DFT results

| Compound | Symmetry | System | Method | Remark | Formation energy [eV] |
|---|---|---|---|---|---|
| TaNbO4 | I4_1 | neutral vacant oxygen site (site 2 of 4), 24-atom cell, from the pure elements | PBEsol | - | 5.56 |
| Ca3PtGa3Sn2 | P31m | neutral Sn-on-Ga antisite, 27-atom cell, from the pure elements | optB88-vdW | doubtful: it includes the strain energy of another functional's geometry | 0.37 |
| Cd5S2Se3 | Cm | neutral vacant selenium site (site 2 of 3), 30-atom cell, from the pure elements | AM05 | doubtful: it includes the strain energy of another functional's geometry | 2.79 |
| Ba3Mg2In7 | C2/m | neutral vacant indium site (6-fold site), 36-atom cell, from the pure elements | SevenNet-0 (machine-learned potential) | - | 0.73 |
| MgAg2SiS4 | I-42m | neutral silver-on-magnesium antisite, 32-atom cell, from the pure elements | PBEsol | - | 2.88 |
| Zr4RhCu3 | R-3m | neutral vacant copper site (next to 6 Cu and 8 Zr), 32-atom cell, from the pure elements | r2SCAN | - | 1.20 |
| Y2Ta2C3 | P-1 | neutral vacant carbon site (next to 2 Ta), 35-atom cell, from the pure elements | HSE06 | doubtful: it includes the strain energy of another functional's geometry | 2.07 |
| W2Rh3Zn | P4/mmm | neutral W-on-Zn antisite, 24-atom cell, from the pure elements | HSE06 | doubtful: it includes the strain energy of another functional's geometry | 1.22 |
| Al3P2As | P-4m2 | neutral arsenic-on-aluminum antisite (site 2 of 4), 48-atom cell, from the pure elements | LDA | doubtful: it includes the strain energy of another functional's geometry | 2.56 |
| Mg4Ag2Cu | R-3m | neutral vacant silver site, 28-atom cell, from the pure elements | r2SCAN+SOC | - | 0.85 |
| CdZn6Se7 | R3m | neutral Se vacancy (site 4 of 7), 42-atom cell, from the pure elements | LDA | doubtful: it includes the strain energy of another functional's geometry | 3.76 |
| CdHgSeTe | R3m | neutral vacant mercury site, 28-atom cell, from the pure elements | r2SCAN | - | 2.14 |